{"formula": "BaSe2S", "sg": "P-421m", "case": "-1% uniaxial strain along [100]", "xc": "rSCAN", "energy difference ΔE with respect to the unstrained lattice [meV atom⁻¹]": 0.280, "longitudinal stress in uniaxial tension (+) or compression (−) [GPa]": -0.309}
{"formula": "triclinic Nb2O2IBr3", "sg": "P1", "case": "+2% uniaxial strain parallel to [010]", "xc": "optB88-vdW", "energy difference ΔE with respect to the unstrained lattice [meV atom⁻¹]": 2.757, "longitudinal stress in uniaxial tension (+) or compression (−) [GPa]": 1.814}